transition-state theory on optB88-vdW//r2SCAN+rVV10 run on a-HfO2 with an OH site density of 6.7 sites/nm², reaction HfCl4 → HfCl3* + Cl* at a full inhibitor layer of dichlorodimethylsilane (bound by SiMe2Cl2 + H* → SiC2H6Cl* + HCl; 3.3 per nm²), less one molecule per cell,, A = 1.19 nm², P = 10 Pa (remark: not checked against measurements; an unconfirmed saddle; one patch of a glass that a learned potential made; with estimated vibrations) finished: log10 of the forward rate constant from the adsorbed state (s⁻¹) at 250 °C = -0.2